Computed values

| crystal | space group | method | result |
|---|---|---|---|
| MgTe3 | Im-3m | r2SCAN+rVV10 | integrated solar absorptance A$_{sol}$ of an optically flat surface 17 %; plasmonic FOM (−Re ε/Im ε) at 532 nm 3.06; reflectance (532 nm) 80 %; T$_{vis}$ (daylight, 10 nm thick film) 71 % |
| Cl2 I1 Sn1 | P-1 | r2SCAN+rVV10 | ΔH$_{f}$ -0.86 eV atom⁻¹ |
| Ir1 Li2 Pd1 | R-3m | DFT-r2SCAN | r2SCAN resistivity of a square wire of width 8 nm at 300 K 10.6 micro-ohm cm |
| Po1 Te1 Th2 | P4/mmm | r2SCAN+rVV10 | density 11.30 g/cm^3; cohesive energy (E$_{coh}$) 5.52 eV atom⁻¹ |